Computed values

Q: What does r²SCAN+rVV10 give for a surface W atom (bonded to 10 W, and to 3 C of the adsorbate; 0.1 Å above the adsorbate-free surface's top heavy atom) beside intact adsorbed acetylacetone (enol) on bare W(110) (coverage 0.88 per nm²)?
A: The W-W bond length (min) is 2.71 Å, the longest W-W bond distance is 3.26 Å, the closest W–C contact distance to the adsorbate is 2.20 Å and the maximum bond length r_max(W–C_ads) is 2.53 Å.